- bare Ru(0001) versus methylated amorphous SiO2 (a model of SiOCH), with 2.8 Si-CH3 and 1.4 OH per nm², initial uptake of bis(ethylcyclopentadienyl)ruthenium after the inhibitor diethyl disulfide (100 Pa; a full layer wherever it stays), precursor at 10 Pa: transition-state theory on r²SCAN+rVV10 (no better than guessing on published processes) (remark: this method missed its lab check on sticking probabilities; first steps on ideal surfaces, not a film's selectivity; one patch of a glass that a learned potential made; the slab may have a lower form; this approach missed its lab check on selectivity; uptake on Ru(0001) is rough; uptake on SiOCH may be too high) log10 of the uptake rate on Ru(0001) over that on SiOCH (250 °C) 11.9, log10 of the uptake rate on Ru(0001) over that on SiOCH (350 °C) 9.1